Calculated properties

Ta₂HfSi₂C₅ in P3m1 by PET-MAD-S 1.6 (machine-learned potential) → bulk modulus K 199 GPa
Pt₅Li in C2/m by MACE-MPA-0 (machine-learned potential) → bulk modulus K 193 GPa
AgCr₄NiS₈ in F4̄3m by PBEsol (remark: doubtful) → bulk modulus K 89 GPa
Al₆CuNi₅ in Immm by r2SCAN → bulk modulus K 141 GPa
GeSi₄C₅ in I4̄m2 by PBEsol → bulk modulus K 214 GPa
Al₂BiSe in R3̄m by rev-vdW-DF2 → bulk modulus K 54 GPa
TiNiCuAl in P6₃mc by PET-OMat-S (machine-learned potential) → bulk modulus K 138 GPa
PtAg₂Cu in Cmmm by PET-OMat-S (machine-learned potential) → bulk modulus K 134 GPa
BeCu2SiS4 in I-42m by PBEsol → bulk modulus K 97 GPa
NaAgBr₆ in R3̄ by PET-MAD-S 1.6 (machine-learned potential) (remark: doubtful: the cell is unstable against strain in DFT) → bulk modulus K 18 GPa
HgGeCl6 in R-3 by optB88-vdW → bulk modulus K 34 GPa
AgNi5 in Pmmm by EAM (force field) → bulk modulus K 130 GPa
In2AlGaSe4 in P1 by SevenNet-0 (machine-learned potential) → bulk modulus K 14 GPa
TiMoReS₆ in Cm by rVV10 → bulk modulus K 55 GPa
K₂NaVO₈ in I4̄2m by PBEsol → bulk modulus K 37 GPa
half-Heusler ZrRhBi by BLYP → bulk modulus K 110 GPa
LuScO₂S in P4mm by PET-OMat-S (machine-learned potential) → bulk modulus K 100 GPa
CaAg₂In in Fm3̄m by r2SCAN → bulk modulus K 61 GPa
cubic perovskite CsVF₃ by GAM → bulk modulus K 64 GPa
TaV₂SiC₄ in P3m1 by PBEsol → bulk modulus K 215 GPa
InAl2P2Sb in Cm by PET-OMat-S (machine-learned potential) → bulk modulus K 58 GPa
CuIn2AsTe2 in I-4m2 by PET-OMAD-S (machine-learned potential) → bulk modulus K 50 GPa
ScHfNbO₆ in P3̄1c by SevenNet-0 (machine-learned potential) → bulk modulus K 152 GPa
La3AlO in Pm-3m by r2SCAN → bulk modulus K 71 GPa